Computed values

crystal, space group, case, theory, remark, total magnetic moment in charge state +3 [Bohr magnetons]
quartz (silicon dioxide), P3_221, zirconium-sulfur pair (Zr_{Si}–S_{O}), HSE06, S_O–Zr_Si(+3) may not be converged, 1